Computed values

AgMgInSe3 in C222 by r²SCAN -> net spin moment 0.00 Bohr magnetons per atom
Tm3NiRhIn4 in P-6 by r2SCAN+rVV10 (remark: 4f moments left out) -> net spin moment 0.00 Bohr magnetons per atom
La2SiP in Cmcm by r2SCAN+rVV10 -> net spin moment 0.00 Bohr magnetons per atom
Sr4Ru3O12 in Pmn21 by r²SCAN -> net spin moment 0.12 Bohr magnetons per atom
Ta2Nb3Mo2 in I4mm by r²SCAN -> net spin moment 0.00 Bohr magnetons per atom
GaAlTe3 in Cc by HSE -> net spin moment 0.00 Bohr magnetons per atom
Ga8SbAs7 in F-43m by r²SCAN -> net spin moment 0.00 Bohr magnetons per atom
In2GeS in I-42d by HSE -> net spin moment 0.00 Bohr magnetons per atom